SnSi4CGe4 (space group P1) by WC (remark: doubtful: it includes the strain energy of another functional's geometry) => energy of mixing from Si5CGe4 and Sn5CGe4 in the I-4 structure 8.257 meV/atom